Calculations on an unsupported 8-cation-layer HfO2 (110) slab cleaved from the monoclinic P21/c phase (with 5 H2O taken up on each face per 38 Å² cell) with r2SCAN+rVV10 (remark: not checked against measurements) yield an interlayer spacing between cation layers 1 and 2 (numbered from the surface, averaged over both faces) of 1.533 angstrom, an interlayer spacing between cation layers 2 and 3 (numbered from the surface, averaged over both faces) of 2.077 angstrom, an interlayer spacing between cation layers 3 and 4 (numbered from the surface, averaged over both faces) of 1.525 angstrom and an interlayer spacing between cation layers 4 and 5 (numbered from the surface, averaged over both faces) of 2.089 angstrom. With r2SCAN+rVV10, we obtain for a free-standing (110) slab of tetragonal (P42/nmc) ZrO2 with 6 cation layers (indexed on a 3.6 × 3.6 × 5.2 Å cell, with 4 H2O taken up on each face per 26 Å² cell) (remark: not checked against measurements) an interlayer spacing between cation layers 1 and 2 (numbered from the surface, averaged over both faces) of 2.542 angstrom, an interlayer spacing between cation layers 2 and 3 (numbered from the surface, averaged over both faces) of 2.537 angstrom and an interlayer spacing between cation layers 3 and 4 (numbered from the surface, averaged over both faces) of 2.545 angstrom. Calculations on an unsupported (110) nanosheet comprising 7 cationic layers of orthorhombic Pca21-Hf0.5Zr0.5O2 (polar axis c, Hf and Zr in alternate planes, bare) with r2SCAN+rVV10 (remark: not checked against measurements) yield a d_1,2 (cation layers numbered from the higher-E_vac surface) of 1.831 angstrom, a d_2,3 (cation layers numbered from the higher-E_vac surface) of 1.670 angstrom, a d_3,4 (cation layers numbered from the higher-E_vac surface) of 2.046 angstrom, a d_4,5 (cation layers numbered from the higher-E_vac surface) of 1.532 angstrom, a d_5,6 (cation layers numbered from the higher-E_vac surface) of 2.206 angstrom and a d_6,7 (cation layers numbered from the higher-E_vac surface) of 1.308 angstrom. Calculations on a free-standing (110) film of 10 cation layers cut from rock salt (Fm-3m) ZnO (bare) with r2SCAN+rVV10 (remark: not checked against measurements) yield an interlayer spacing between cation layers 1 and 2 (numbered from the surface, averaged over both faces) of 1.289 angstrom, an interlayer spacing between cation layers 2 and 3 (numbered from the surface, averaged over both faces) of 1.638 angstrom, an interlayer spacing between cation layers 3 and 4 (numbered from the surface, averaged over both faces) of 1.447 angstrom, an interlayer spacing between cation layers 4 and 5 (numbered from the surface, averaged over both faces) of 1.539 angstrom and an interlayer spacing between cation layers 5 and 6 (numbered from the surface, averaged over both faces) of 1.479 angstrom.